DFT results

formula; symmetry; system; method; remark; result; experiment
K2Na2SSe; P4mm, no. 99; neutral H_i, 24-atom supercell; r2SCAN meta-GGA; -; "net spin moment of the cell 1 μB; largest spin moment on one atom 0.378 μB"; -
AgF6Ti; P-1, no. 2; neutral V_F (site 1 of 3), 32-atom supercell; r2SCAN meta-GGA; doubtful; "net spin moment of the cell 3 μB; largest spin moment on one atom 0.592 μB"; -
BaI4; P-1; (100) surface, 5.7 Å film; DFT (PBEsol); -; ionization potential 6.19 eV; -
NiZn5; Amm2, no. 38; -; DFT (PBEsol); -; volume 12.9 Å³/atom; -
ZnTe; P42/mnm; -; r2SCAN meta-GGA; -; calculated smallest direct gap 1.903 eV; ZnTe (F-43m): band gap = 2.3 eV (bulk)
NbO5V; P4/nmm, no. 129; (1 0 0) facet, film thickness 13.5 Å; PBEsol+U; -; calculated smallest direct gap 2.127 eV; -
Al3AsInSb3; P1, no. 1; Se_As, 1 out of 4; WC+SOC; -; calculated gap between filled and empty levels 0.000 eV; -
BiIrS; Pca2_1, no. 29; (1 0 0) facet, film thickness 6.1 Å; MVS; -; ionization potential 4.78 eV; -
AgAu8Zn6; R-3, no. 148; (0001) facet, film thickness 10.6 Å; DFT-LDA; doubtful: it includes the strain energy of another functional's geometry; surface energy 1.41 J/m2; -
TiB; Pnma; (110) surface, 6.8 Å film; r2SCAN meta-GGA; -; density of states within about 0.2 eV of the Fermi level 0.600 states/eV per atom; -
SrAu2Ga2Sn; P-3m1; (11-20) surface, 4.5 Å film; r²SCAN+SOC; doubtful: it includes the strain energy of another functional's geometry; surface energy 0.63 J/m2; -
GaSeTe; P1, no. 1; -; r²SCAN+rVV10+SOC; -; calculated band gap 0.90 eV; -
BGaP2; P3m1, no. 156; -; r2SCAN meta-GGA; -; volume 15.8 Å³/atom; -
Al3Au4Sr2Zn; C222, no. 21; -; EV93; -; density of states within about 0.4 eV of the Fermi level 0.487 states/eV per atom; -
PtPd3Te8; P-3m1; (10-10) surface, 10.5 Å film; r2SCAN meta-GGA; -; density of states within about 0.2 eV of the Fermi level 0.325 states/eV per atom; -
In3S8TiY3; R-3m, no. 166; neutral Ti_In, 30-atom cell, μi = μi(pure element); r²SCAN+rVV10; -; formation energy -0.22 eV; -
Zr2Sn2S3Se5; P3m1; neutral Sn-on-Se antisite (site 5 of 5), 36-atom cell; AK13; doubtful; net spin moment of the cell 3.942 μB; -
Lu2Pt; Pnma, no. 62; (0 1 0) facet, film thickness 9.2 Å; r²SCAN+SOC; -; work function 3.28 eV; -
CuGa3Hf3; C2/m, no. 12; Ta_Hf (9-fold site), 1 out of 18; HSE06 hybrid DFT; -; substitution energy 0.84 eV; -
CuHf4Ir3; Pmm2, no. 25; neutral V_Hf (next to 2 Hf and 7 Ir), 32-atom supercell; DFT (PBEsol); -; density of states within about 0.4 eV of the Fermi level 0.614 states/eV per atom; -
CuGe2LaNi; P4/nmm, no. 129; (1 0 0) facet, film thickness 8.4 Å; DFT (PBEsol); -; work function 4.01 eV; -
Mg4PdZn2; R-3m, no. 166; (0001) facet, film thickness 7.2 Å; HISS; -; calculated band gap 0.00 eV; -
Ag5Pt; P-62m, no. 189; (10-10) facet, film thickness 8.5 Å; DFT-LDA; doubtful: it includes the strain energy of another functional's geometry; surface energy 1.50 J/m2; -
TaRhCoZn; I-4m2; (100) surface, 8.0 Å film; HSE06 hybrid DFT; doubtful: it includes the strain energy of another functional's geometry; surface energy 2.66 J/m2; -